Simulation summary

tetragonal TiRhPdGa (I4̄m2, No. 119), Sn at the Ga position, on 1 of 8 sublattice sites by rMS-RPBEl => density of states within about 0.4 eV of the Fermi level 0.573 states/eV per atom
CuInSeS (P1) by PET-OMat-S+D3(BJ) (machine-learned potential) => formation energy -0.4 eV per atom
monoclinic FePd₂Ni (P2/m, No. 10) by DFT-PBEsol => lattice constant a 4.506 Å, lattice constant b 2.661 Å, lattice constant c 4.618 Å
trigonal Au₃CuIn₂Sn₆(101̄0) surface (P3̄m1, No. 164), 11.4 Å thin film by hybrid DFT (HSE06) => work function 4.2 eV
monoclinic RbInP(010) surface (C2/m, No. 12), 8.3 Å thin film by hybrid DFT (HSE06) => theoretical smallest direct gap 1.190 eV
monoclinic Mo₃S₂Se₄ (Cm, No. 8) by optB88-vdW (remark: doubtful: it includes the strain energy of another functional's geometry) => formation energy -0.8 eV per atom
tetragonal LuFe₄Al₈ (I4/mmm, No. 139), neutral interstitial C atom, 26-site supercell by hybrid DFT (HSE06) => density of states within about 0.4 eV of the Fermi level 0.310 states/eV per atom, spin polarisation near the Fermi level -22.21 %, net spin moment of the cell 15.93 μB, largest spin moment on one atom 2.514 μB
monoclinic HfSeTe (Cm, No. 8), freestanding sheet, 2-layer by DFT (LDA) => density of states within about 0.2 eV of the Fermi level 0.186 states/eV per atom
MgTi2Pd4Zn (R-3m), neutral Pd-on-Mg antisite, 32-atom cell by DFT-PBEsol => density of states within about 0.4 eV of the Fermi level 0.849 states/eV per atom
tetragonal U₂SiGeO₈ (I4̄, No. 82) by hybrid DFT (HSE06) (remark: doubtful: it includes the strain energy of another functional's geometry) => formation energy -2.9 eV per atom
Sc5As4Se (I4/m), (110) surface, 18.1 Å film by DFT-PBEsol => density of states within about 0.2 eV of the Fermi level 0.238 states/eV per atom
trigonal La₃NiIn₅ (P31m, No. 157), Sn at the In position (9-fold site), on 1 of 15 sublattice sites by r²SCAN+SOC (remark: doubtful: it includes the strain energy of another functional's geometry) => substitution energy -0.4 eV